Simulation summary

C15 PrOs$_{2}$ / the free ion's multiplets / free-ion μ$_{eff}$ of the f ion at 300 K: 3.6 Bohr magnetons
YbPtIn (P-62m, no. 189) / the free ion's multiplets / free-ion μ$_{eff}$ of the f ion at 300 K: 4.5 Bohr magnetons